DFT results

r²SCAN+U predicts that Co35BO36 (Pm) has a bulk modulus of 144 GPa.